DFT results

Cu7Pt3 (Cm, monoclinic) by PET-OMat-S (machine-learned potential) => shear modulus (VRH average) 45.94 GPa, aggregate Young's modulus Y (VRH) 126.2 GPa, Hill-averaged Poisson ratio 0.373, polycrystalline longitudinal elastic wave velocity vl 4.173 km s⁻¹, aggregate shear-wave velocity VS 1.875 km s⁻¹, ΘD (elastic) 267.1 K
EuIn2Ni2 (C2/m, monoclinic) by r2SCAN (remark: without LO-TO splitting) => ω_max(Γ) 227 cm-1